{"formula": "Cs₂MgCl₄", "sg": "I4/mmm, #139", "case": "with the lattice vectors of Cs₂CdCl₄", "xc": "MN12-SX", "calculated band gap [eV]": 5.1}
{"formula": "La₄Pd₂Zn₂BC", "sg": "I4/mmm, #139", "case": "-1.2% [100] uniaxial strain", "xc": "HSE06", "calculated band gap [eV]": 0.0}
{"formula": "ScAl₄P₅", "sg": "I4̄, #82", "case": "with the lattice vectors of ScAl₄As₅", "xc": "PBEsol", "calculated band gap [eV]": 1.8}
{"formula": "AgGa₄AlSe₈", "sg": "P4̄2m, #111", "xc": "LDA", "calculated band gap [eV]": 0.4}
{"formula": "NaAgO", "sg": "Cmme", "xc": "DD-RSH-CAM", "calculated band gap [eV]": 2.8}
{"formula": "SrCu₃Ag₂", "sg": "Imm2, #44", "xc": "HSE06", "calculated band gap [eV]": 0.0}
{"formula": "TaMnRh₂", "sg": "P4/mmm, #123", "xc": "HSE06", "remark": "doubtful: it relaxed to a cell whose proportions differ from the given one's by over 8%", "calculated band gap [eV]": 0.0}
{"formula": "Ba₂MgCdAu₄Zn₂", "sg": "C222, #21", "xc": "rVV10", "calculated band gap [eV]": 0.0}
{"formula": "BiCuO4", "sg": "Cmmm", "case": "-1% biaxial strain in the (001) plane", "xc": "HSE06", "calculated band gap [eV]": 0.0}
{"formula": "CuAl2-type Zr₂Ni", "case": "+2.25% [110] uniaxial strain, lateral dimensions fixed", "observed": "unstrained Zr2Ni (I4/mcm): band gap = 0 eV (a metal, no gap)", "xc": "LAK", "calculated band gap [eV]": 0.0}
{"formula": "K₂ScBO₄", "sg": "I4̄, #82", "xc": "HSE06", "calculated band gap [eV]": 5.5}
{"formula": "BaPdGaSi₂", "sg": "I4mm, #107", "xc": "r2SCAN", "calculated band gap [eV]": 0.0}
{"formula": "InAl₄PSb₄", "sg": "R3m, #160", "case": "with the lattice vectors of GaAl₄PSb₄", "xc": "optB88-vdW", "calculated band gap [eV]": 0.0}
{"formula": "RbKBaSrCl₆", "sg": "R3, #146", "xc": "r2SCAN", "calculated band gap [eV]": 5.9}
{"formula": "Li₃BrICl", "sg": "Cc, #9", "xc": "evGW@r²SCAN", "calculated band gap [eV]": 7.6}
{"formula": "Cd₈S₃Se₅", "sg": "R3m, #160", "xc": "HSE06", "calculated band gap [eV]": 1.5}